Simulation summary

amorphous In-Zn-O with In:Zn = 2:1, O atom (of a hydroxyl; neighbours Zn at 1.98 Å (which has 4 O), Zn at 2.22 Å (5 O), In at 2.28 Å (6 O); H at 0.990 Å; 0.99 Å from the defect) at interstitial H (charge -1; as a hydroxyl; nearest metals Zn at 2.1 Å, Zn at 2.4 Å, In at 2.7 Å, In at 2.8 Å and In at 2.9 Å) by r²SCAN ΔSCF (remark: a learned potential made the glass; it may ionize in a larger cell; metals trap two of the electrons, and in HSE06 such forms are almost never as stable as charge +1; without the cell's charged background, about 0.2 eV higher per unit of positive charge) -> ΔBE(O 1s) relative to the O mean in the defect-free film 1.10 eV
Q³ α-cristobalite SiO2(101) surface (4.9 SiOH nm⁻²), band of the skeletal bend at CH bonded to two C and Ir (mixed with the antisymmetric Ir-C stretch of CH bonded to two C and Ir; skeletal bend at Ir bonded to four C and O; the 4th highest in wavenumber of 4 such; one mode per cell) at the reacting site after the step O-H* + Ir(MeCp)(chd) → O-Ir(chd)* + MeCpH (chd = 1,3-cyclohexadiene), in-plane cell area of 1.6 nm² by r²SCAN+rVV10 (remark: such values missed their lab check in r2SCAN+rVV10; the product may have lower forms) -> band position (harmonic approximation) 451 1/cm, harmonic frequency of the deuterated isotopologue (D replacing H) 410 1/cm
pristine tantalum (110) substrate, N atom (in C6H18N3Ti; bonded to 2 C and Ti) of the adsorbed product of the step Ti(NMe2)4 → Ti(NMe2)3* + NMe2*, surface concentration Γ = 0.81 nm⁻² by PBEsol ΔSCF on r²SCAN+rVV10 geometries (remark: not checked against measurements; the product may have lower forms) -> N 1s BE shift vs. N bonded to 2 C and Ti in Ti(NMe2)4(g) (adsorbate-free surface WF added) 0.06 eV
diffusion of the Si self-interstitial along the coincidence interface of tetragonal WSi2(110) with Ta-terminated WC-type TaN(0001), 4:9 lattice match, 0.2° rotation, strains of 3.1% and 2.3% in TaN by RPBE (remark: the same calculation in r2SCAN missed its lab check; an idealized interface) -> migration barrier in the easiest direction minus the bulk's, plus the segregation energy -2.13 eV
a free-standing (001) film of 10 cation layers cut from rutile (P42/mnm) SnO2, with 1 HF taken up on each face per 23 Å² cell by PBEsol on r²SCAN+rVV10 geometries (remark: not checked against measurements) -> surface energy σ (mean of both faces, relative to the crystal and free HF at 0 K) 0.52 J/m², total energy referenced to the bulk P42/mnm rutile phase and isolated HF molecules (T = 0 K) 145.8 meV per cation, reaction energy per HF taken up by the bare film (negative if exothermic) -2.058 eV
rutile (TiO2), W-for-Ti substitution, charge 0, spin 1, about Cs symmetry, nucleus: Ti with 6 O at 1.99 to 2.06 Å, with the most spin by r²SCAN on HSE06 geometries -> spin density integrated over the atom's Voronoi cell 0.523 electrons
ZnO, P-for-O substitution, overall spin moment 0 μB when the defect charge is +7, 1 μB when it is +6 by HSE06 (remark: it has rearranged away from the named sites; the same atoms are lower as another defect; an unsure charge correction; one vibration describes it poorly; from an extrapolated curve; such barriers missed their lab check, and real ones can be far lower) -> classical electron-capture energy barrier from the crossing of the configuration-coordinate curves, initial charge +7 0.61 eV, Marcus barrier height for electron trapping at the defect with charge +7 0.22 eV, Marcus barrier for hole capture in charge state +6 0.20 eV
reaction Ni(iPr-amd)2(g) + 1/2 [Al(N(CH3)2)3]2(g) → NiAl(s) + 2 CH3CH(CH3)NC(CH3)NC(CH3)CH3(g) + 3/2 HN(CH3)2(g) + 3/2 CH3NCH2(g) + H2(g), iPr-amd: N,N'-diisopropylacetamidinate by rev-vdW-DF2 (remark: this method missed its lab check, putting depositions too far uphill) -> ΔE_elec of reaction 2.95 eV, reaction free energy ΔG(T = 200 °C, pi = 1 bar for each gas) -1.29 eV, reaction free energy ΔG(T = 300 °C, pi = 1 bar for each gas) -2.07 eV, reaction free energy ΔG(T = 400 °C, pi = 1 bar for each gas) -2.84 eV
monoclinic ZrO2, La-for-Zr substitution, overall spin moment 2 μB when the defect charge is +1, 1 μB when it is 0 by HISS + one-dimensional multiphonon theory with HSE06 coupling (remark: the same atoms are lower as another defect; the host also self-traps holes; from an extrapolated curve; near or past the s-wave limit, so it only shows fast capture; such values missed their lab check badly, and real capture can be far faster) -> hole capture cross-section σp at 300 K via direct multiphonon emission, defect charge q = 0 before capture 1.7e-14 cm²
Ba-substituted polar orthorhombic Hf0.5Zr0.5O2 with Ba on 3.12% of cation sites and 1.56% of the O sites vacant to compensate it, epitaxial constraint: polar phase (111), biaxial strain -3%, orientation of lowest energy for this phase, 1 SQS, Zr16Hf15BaO63 by r²SCAN+rVV10 -> mean net Bader charge of Ba 1.52 e, mean net Bader charge of Hf 2.71 e, mean net Bader charge of Zr 2.68 e, mean net Bader charge of O -1.35 e
Y at an Ti site in a-Ti42Si8N50, sample mean, one value per site by PBEsol on r²SCAN geometries (remark: not checked against measurements; a learned potential made the glass; some hops differ from the host atom's; other atoms move most in some hops; sites were chosen for an easy hop of the host's atom) -> vacancy-mechanism activation energy referenced to Ti self-diffusion, ΔEm − Eb with Eb positive for attraction -0.74 eV
Sn-doped BAs (F-43m, 6.25% of B sites substituted, 2.3×10²¹ cm⁻³), periodically doped with neutral impurities, r2SCAN cell parameters from before doping, excluding SOC by HSE06 on r²SCAN geometries (remark: not checked against measurements) -> free-electron density normalized to the dopant density (n/N_dop) 1, calculated EC − EV of the undoped host 1.820 eV
ferroelectric o-phase (Pca21) Hf0.5Zr0.5O2 (001) layer between two grounded Ti-terminated TiN (111) contacts, 8 cation planes thick, ordered alloy, rock-salt TiN strained to fit the film, abrupt single-domain model, polarization counted from cubic fluorite, with 1/2 O added and 1/2 H added for each outermost cation at its top interface by TASK on r²SCAN+rVV10 geometries (remark: not checked against measurements) -> ferroelectric modulation of the two-interface mean electron barrier (P↑ minus P↓) 0.47 eV
pristine (111) facet of Ag, ordered monolayer of the phosphonic acid C7H9O3P (R-PO(OH)2 → RPO3H* + ½ H2, R = benzyl), 3.97 molecules per square nanometre, with 2 in the computational cell by BEEF-vdW on rev-vdW-DF2 geometries (remark: this kind of calculation missed its lab check; such changes were mostly too negative) -> coating-induced work function change -0.27 eV
wurtzite GaN in P63mc, Cd on Ga's site next to interstitial Ga, charge +1, spin 1/2, about Cs symmetry, nucleus: N with 4 Ga at 1.94 to 1.95 Å, 4.88 Å from the atom with the most spin by DD-PBE0 on HSE06 geometries (remark: this charge is never the stable one; the sign means little, as η is near 1) -> ¹⁴N NQCC 0.19 MHz
OH2 on Se's site in free-standing monolayer 2H-WSe2 by HSE06 (remark: the same atoms are lower as another defect; such sites, shapes and spins missed their lab check) -> total magnetic moment (spin only) in charge state +2 0.0 μB, total magnetic moment (spin only) in charge state +1 1 μB, total magnetic moment (spin only) in charge state 0 0.0 μB, total magnetic moment (spin only) in charge state -1 1 μB
4H-SiC, Rh-for-Si substitution, 4H polytype, charge 0, spin 1/2, on the hexagonal site of Si, about Cs symmetry, nucleus: C with 4 Si at 1.88 to 1.89 Å, 4.77 Å from the atom with the most spin, mean of 2 alike by DD-PBE0 on HSE06 geometries -> ¹³C isotropic hyperfine parameter a_iso 11.5 MHz, ¹³C anisotropic hyperfine parameter b (A∥ = a + 2b) 1.42 MHz, spin density integrated over the atom's Voronoi cell 0.014 electrons
Si-C bond rupture in the SiF3-CF3 model cluster by HF2⁻(aq), representing a pristine or plasma-processed low-k film, microsolvated by 3 extra waters, 1 mol/L etchant, associative route by LC-ωPBE-D3(BJ)/SMD//B3LYP-D4 (remark: this method missed its lab check; no saddle was found, so a constrained structure stands in for it) -> ΔG_TS1 relative to the sum of the isolated reactants (Si–F bond making, T = 25 °C) 32.0 kJ/mol
theta-Al2O3 in No. 12, Hf-for-Al substitution paired with a Hf-for-Al substitution, charge +1, spin 1/2, on the Al site with 6 O at a mean 1.93 Å and the Al site with 6 O at a mean 1.93 Å, about Cs symmetry, nucleus: O with 1 Al at 1.74 Å and 2 Hf at 2.07 Å, 2.07 Å from the atom with the most spin by HSE06 -> smallest-magnitude principal value of the ¹⁷O hyperfine tensor 9.49 MHz, ¹⁷O A-tensor eigenvalue of intermediate magnitude 12.3 MHz, largest-magnitude principal value of the ¹⁷O hyperfine tensor -13.4 MHz, core spin-polarisation contribution to A_iso(¹⁷O) 3.00 MHz
bare Co(0001), reaction AlMe2(OiPr) → AlMe(OiPr)* + Me* (dissociative adsorption), 0.84 nm² cell by r²SCAN+rVV10 (remark: this method missed its lab check on barriers; a higher saddle may lie on the way; the saddle covers only a later part of the step; the saddle covers only part of the step) -> reverse reaction barrier 0.22 eV
ordered Ge0.25Si0.75 in No. 115, Ca-for-Ge substitution, alloy with ordered site occupancies by DD-RSH-CAM (remark: a charge may not be stable; may be too deep; this method missed its lab check) -> charge-state transition level (1-/2-) under the CBM 0.12 eV
pristine aluminum (111) substrate, surface Al atom (bonded to 8 Al, and to C of the adsorbate; 0.3 Å above the adsorbate-free surface's top heavy atom) beside intact adsorbed hexafluorobutadiene, surface concentration Γ = 0.91 nm⁻² by PBEsol ΔSCF on r²SCAN+rVV10 geometries (remark: its lab check passed, but had no case like this; at best metastable, as a reacted form is lower) -> Al 2p3/2 core-level binding energy relative to EF (calibrated against one experimental peak) 72.59 eV, ΔBE(Al 2p3/2) vs. the substrate peak -0.05 eV
amorphous multicomponent oxide with In, Ga and Zn cations in a mole ratio of 5:1:6, O vacancy with one H 4.0 Å away (charge 0; as H on metal; the missing O was bonded to 4 Zn; the metals nearest to the vacant site are Zn at 1.7 Å, Zn at 1.9 Å, Zn at 2.0 Å, In at 2.5 Å and Zn at 3.2 Å) by HSE06 (remark: not checked against measurements; a learned potential made the glass; a separate and much higher structure than the next lower charge's; it may ionize in a larger cell) -> E(q) − [E(q+1) + E(q−1)]/2 (positive means charge state q is never stable) 2.24 eV
gas-phase reaction TaHI4 + H2 → TaH2I3 + HI by r²SCAN-D4//ωB97X-D3(BJ) (remark: the same calculation in ωB97M-V missed its lab check on activation energies) -> H(TS) − H(separated reactants) at 298 K on the singlet (S = 0) surface 130.5 kJ/mol
amorphous In-Zn-O with In:Zn = 1:1, Zn atom (bonded to 4 O; 3.88 Å from the defect) at interstitial H (charge -1; as H on metal; nearest metals Zn at 1.6 Å, In at 2.0 Å, In at 2.7 Å, Zn at 2.7 Å and Zn at 2.8 Å) by HSE06 on r²SCAN geometries (remark: such values missed their lab check; a learned potential made the glass; usually not the lowest form at this charge; includes a lasting rearrangement of the glass) -> ⁶⁷Zn NQCC (C_Q) 26.8 MHz
the reaction (CH3)3CNH2* → CH3C(CH2)(CH3)NH2* + H* on Ru(0001) precovered with 2.9 tmm per nm², 1.02 nm² cell, tmm: trimethylenemethane by harmonic transition-state theory on r²SCAN+rVV10//rev-vdW-DF2 (remark: the same calculation in rev-vdW-DF2 missed its lab check on clean surfaces' barriers; may be too fast, as any rise to the separated fragments isn't counted) -> log₁₀ of the forward rate constant kf (s⁻¹) at 200 °C 4.2, log₁₀ of the forward rate constant kf (s⁻¹) at 300 °C 5.2, log₁₀ of the forward rate constant kf (s⁻¹) at 400 °C 5.9, log10 of the probability of reaction per impinging gas molecule at 300 °C, provided the layer does not block it -7.4
a free-standing (001) film of 6 cation layers cut from polar orthorhombic (Pca21) ZrO2, polar axis c, 1×2 cell, with 2 × (OH⁻ added on the positive face and H⁺ added on the negative face), doped with 1 Be for Zr and 1 O vacancy per 53 Å² cell, dopants in the outermost cation layer at the polarization's negative face by one-shot HSE06 on r²SCAN+rVV10 orbitals and geometries (remark: the same calculation in r2SCAN+rVV10 missed its lab check; includes a rearrangement of a face with the dopants in the middle) -> energy change on moving Be from the film's middle to the site, negative if favorable -1.268 eV per Be
TiSi2(001) (Strukturbericht C54, clean surface), O atom (bonded to C, and to Si and Ti of the surface) of intact adsorbed HCHO, surface concentration Γ = 0.64 nm⁻² by r²SCAN ΔSCF on r²SCAN+rVV10 geometries (remark: its lab check passed, but had no case like this; the thin slab distorts; the surface is metastable, as it has a lower form) -> O 1s core-level binding energy relative to EF (calibrated against one experimental peak) 531.96 eV
pristine molybdenum (110) substrate, C atom (bonded to H and 2 C, and to 2 Mo of the surface) of intact adsorbed NiCp2, surface concentration Γ = 0.89 nm⁻² by PBEsol ΔSCF on r²SCAN+rVV10 geometries (remark: not checked against measurements; partly dissociated, with a bond stretched by over 18%; at best metastable, as a reacted form is lower) -> C 1s BE shift from C with 4 bonded H neighbors in CH4 vapor (WF of the adsorbate-free surface added) -1.84 eV
gas-phase insertion TaH3Cp2 + SiHCl → TaH2(SiH2Cl)Cp2 by r²SCAN-D4//ωB97X-D3(BJ) (remark: the same calculation in ωB97M-V missed its lab check on transition metals' reaction enthalpies) -> ΔH_rxn at 298 K -271.8 kJ/mol
substitutional silicon (Si_Hf) near the interface in an amorphous HfO2-on-In3GaZn2O8 stack, both layers amorphous, site in the amorphous HfO2 film, 2.5 Å off interface 1, CN = 8 (O) by HSE06 (remark: one site in one model) -> net spin magnetic moment in charge state 0 0.00 μB, shortest bond length of the Si atom, to O, charge state 0 1.616 Å, IAO partial charge on Si (charge state 0) 1.66 e
As_Si at a Si dangling-bond site backed by three C atoms near the SiO2/4H-SiC{0001} interface, at a depth of 0.8 Å in 4H-SiC, measured from interface 1 between its Si face (0001) and SiO2 by HISS (remark: one site in one model; shallow levels aren't counted) -> stable charge state at the VBM of 4H-SiC 1 e, equilibrium defect charge with EF aligned to the bottom of the conduction band of 4H-SiC 0.00 e